{"formula": "cubic Y₂O₃", "sg": "No. 206", "case": "Se incorporated on the O sublattice (SeO)", "xc": "HSE06", "remark": "this charge state isn't settled", "shortest Se–Y bond length, q = 0 [Å]": 2.55, "displacement of Se from the lattice site in charge state 0 [Å]": 0.51, "shortest Se–Y bond length, q = -1 [Å]": 2.55, "displacement of Se from the lattice site in charge state -1 [Å]": 0.50}